{"formula": "titanium disilicide", "sg": "Fddd, #70", "case": "phosphorus trapped by the silicon vacancy", "xc": "RPBE on rescaled r2SCAN geometries", "remark": "not checked against measurements; a lower, broken-up form of the interstitial isn't counted", "log10 of the vacancies per host atom needed to trap half of the P (100 °C)": -67.5, "log10 of the vacancies per host atom needed to trap half of the P (400 °C)": -37.2, "log10 of the vacancies per host atom needed to trap half of the P (800 °C)": -23.1}
{"formula": "CuAl2", "sg": "I4/mcm", "case": "P trapped at a vacancy of Al", "xc": "r2SCAN", "remark": "not checked against measurements", "log10 of the vacancies per host atom needed to trap half of the P (100 °C)": -26.2, "log10 of the vacancies per host atom needed to trap half of the P (400 °C)": -14.7, "log10 of the vacancies per host atom needed to trap half of the P (800 °C)": -9.3}
{"formula": "TiAl", "sg": "P4/mmm", "case": "P trapped at a vacancy of Ti", "xc": "PBEsol on rescaled r2SCAN geometries", "remark": "not checked against measurements; run without spin, though r2SCAN would give the crystal moments", "log10 of the vacancies per host atom needed to trap half of the P (100 °C)": -47.1, "log10 of the vacancies per host atom needed to trap half of the P (400 °C)": -27.1, "log10 of the vacancies per host atom needed to trap half of the P (800 °C)": -17.8}
{"formula": "Al3Sc", "sg": "Pm-3m", "case": "P trapped at a vacancy of Al", "xc": "r2SCAN", "remark": "not checked against measurements", "log10 of the vacancies per host atom needed to trap half of the P (100 °C)": -41.7, "log10 of the vacancies per host atom needed to trap half of the P (400 °C)": -23.4, "log10 of the vacancies per host atom needed to trap half of the P (800 °C)": -15.0}
{"formula": "copper", "sg": "Fm-3m, #225", "case": "bound vacancy–phosphorus pair", "xc": "PBEsol on rescaled r2SCAN geometries", "remark": "not checked against measurements", "log10 of the vacancies per host atom needed to trap half of the P (100 °C)": -49.6, "log10 of the vacancies per host atom needed to trap half of the P (400 °C)": -27.4, "log10 of the vacancies per host atom needed to trap half of the P (800 °C)": -17.1}
{"formula": "iridium", "sg": "Fm-3m, #225", "case": "bound vacancy–phosphorus pair", "xc": "RPBE on rescaled r2SCAN geometries", "remark": "not checked against measurements; the small cell strains the interstitial, raising its energy", "log10 of the vacancies per host atom needed to trap half of the P (100 °C)": -47.7, "log10 of the vacancies per host atom needed to trap half of the P (400 °C)": -27.4, "log10 of the vacancies per host atom needed to trap half of the P (800 °C)": -18.1}
{"formula": "rhodium metal", "sg": "Fm-3m, #225", "case": "bound vacancy–phosphorus pair", "xc": "r2SCAN+rVV10 on rescaled r2SCAN geometries", "remark": "not checked against measurements; it has a very soft mode at the vacancy, so its vibrations are rough", "log10 of the vacancies per host atom needed to trap half of the P (100 °C)": -46.2, "log10 of the vacancies per host atom needed to trap half of the P (400 °C)": -26.9, "log10 of the vacancies per host atom needed to trap half of the P (800 °C)": -17.9}